Task: estimate the r²SCAN on HSE06 geometries result for the ($\mathrm{Si_{Zr}}$ + $\mathrm{Si_{Zr}}$) complex in m-ZrO$_2$ (charge -1, spin 1/2, about C1 symmetry, nucleus: Zr with 7 O at 2.07 to 2.26 Å, 3.37 Å from the atom with the most spin) (remark: hardly checked against measurements for such a metal; this charge is never the stable one; much of the isotropic part may be the PAW potential's error; the isotropic part is numerically unsure by about 3 MHz; the orbital term is left out, and may be large; the isotropic part lacks core polarization; in a test radical the isotropic part was over 25% off the all-electron value).
Answer: isotropic component of the ⁹¹Zr hyperfine tensor 18.7 MHz